Co3Pt2Al3 in #166 by MACE-MPA-0 (machine-learned potential) => formation energy from the elements -0.3 eV per atom